{"formula": "the aqueous cleavage of the Si-O bond of Si(OH)2-O in the ring Si(OH)2O(SiH2O)3 (a cluster model of SiO2) by HF", "case": "3 further explicit waters, etchant at 1 mol/L, associative path", "xc": "r2SCAN-D4/SMD//B3LYP-D4", "remark": "this method missed its lab check; in ωB97M-V/SMD it lies below a neighboring minimum, so is no barrier from that side", "free energy of the hydrogen-transfer transition state TS2 with respect to the isolated reactants at 25 °C [kJ mol⁻¹]": 22.8}
{"formula": "the aqueous cleavage of the Mo-O bond of MoO2(OH)-OMoO2OH (a cluster model of MoO3) by F⁻", "case": "no further explicit waters, etchant at 1 mol/L, a path on which the metal first binds the new group", "xc": "PBE0-D3(BJ)/SMD//B3LYP-D4", "remark": "this method missed its lab check; the vibrations don't confirm a saddle; includes the metal's uptake of water; the metal may hold too few waters; with so few waters the separated reactants lie too high, so the etchant seems too reactive; forms with a further bridge, which can be much lower, were left out", "Gibbs free energy of TS2 (Mo–O bond cleavage) relative to the separated reactants at 25 °C [kJ mol⁻¹]": -82.3}